1. CsNaBa₂U₂O₉ (P3̄m1, #164): DFT-HSE06 calculated band gap 3.8 eV
2. L12-ordered Mn₃Ir: DFT-PBE maximum local magnetic moment 2.67 μ_B, magnetisation μ0M 0.34 T, absolute value of the spin polarization at EF 25 %, energy change from FM to the most stable non-FM ordering -194 meV per magnetic atom [measured: ordered moment 2.6 μB (L12 (AuCu3 type), for Mn)]
3. Eu₂MgSi₂ (P4/mbm, #127): DFT-r2SCAN magnetization M 2.9 μB/atom
4. CeSc₃(BO₃)₄ (R32, #155): DFT-r2SCAN formation enthalpy -3.3 eV per atom
5. Th3Co2Si7 (Cmmm): DFT-r2SCAN average volume per atom 18 Å^3/atom
6. FeTcI₆ (Pm, #6): r²SCAN+rVV10 crystal density 5.19 g/cm^3, decomposition energy ΔEd (compound minus competing phases) 22 meV per atom, cohesive energy 2.78 eV per atom
7. baryte (BaSO₄): DD-r²SCANH with spin-orbit coupling calculated band gap 10.3 eV
8. Sr₂CoRuO₆ (C2/m, #12): DFT-r2SCAN magnetization M 0.0 μB/atom
9. Mn₂C (Pnnm, #58), double counting: fixed, kelvin: 600: PBEsol+DMFT at 600 K with a fixed double counting, paramagnetic DMFT bandgap Eg in the PM phase 0.0 eV, max. long-lived local moment mz (DMFT, PM phase) 1.9 μ_B, maximum instantaneous local moment along a single axis (DMFT) 2.66 μ_B
10. Na₂CuF₄ (P2₁/c, #14): DFT-PBEsol frontier d-band width W 0.22 eV, dominant hopping parameter t for the frontier d bands 0.019 eV, spread of the on-site energies of the frontier d orbitals 0.00 eV
11. Li2CrHO2 (Immm): DFT-r2SCAN average volume per atom 8 Å^3/atom
12. kagome FeSn (P6/mmm, #191): DFT-r2SCAN B0 95 GPa
13. CsPt3Pb (Cmcm): DFT-r2SCAN crystal density 10.89 g/cm^3, cohesive energy 4.29 eV per atom, Fermi-level density of states 0.65 per eV per atom
14. Co(NH₃)(NH₂)Cl (P1, #1): r²SCAN+rVV10 average volume per atom 10 Å^3/atom
15. La₃Sn₂Si (Cmcm, #63): DFT-r2SCAN (remark: the magnetic order is undecided) magnetization M 0.1 μB/atom
16. Tl6Ni5P4O18 (P-1): a learned potential, on a structure that the potential relaxed and DFT didn't V_MLIP (MLIP-relaxed geometry, not DFT-relaxed) 14.58 Å^3/atom, ΔEf with both energy and relaxation from an ML potential instead of DFT -1.714 eV per atom, MLP-predicted formation energy with respect to competing phases for a structure relaxed by the MLP only, without DFT 52 meV per atom